First-principles data

With r2SCAN, we obtain for Rh2NiAl3 in P4/mmm a phonon-limited basal-plane resistivity at 300 K of 9.052 μΩ-cm, a ρ_ph(300 K) along c of 12.07 μΩ-cm, a total EPC strength λ of 0.332 and a mean free path of electrons at 300 K of 24.20 nm.
With r2SCAN, we obtain for AlNbZrC in P3̄m1, No. 164 a phonon-limited basal-plane resistivity at 300 K of 33.17 μΩ-cm, a ρ_ph(300 K) along c of 59.05 μΩ-cm and a mean free path of electrons at 300 K of 7.311 nm.
Calculations on Rh₂Ir₇ in P3̄1m, No. 162 with r2SCAN yield a phonon-limited basal-plane resistivity at 300 K of 6.873 μΩ-cm, a ρ_ph(300 K) along c of 7.455 μΩ-cm, a total EPC strength λ of 0.436 and a mean free path of electrons at 300 K of 7.032 nm.
With r2SCAN, we obtain for Ba2Sr2Cu in P4/mmm a phonon-limited basal-plane resistivity at 300 K of 51.43 μΩ-cm, a ρ_ph(300 K) along c of 56.16 μΩ-cm, a total EPC strength λ of 0.248 and a mean free path of electrons at 300 K of 6.739 nm.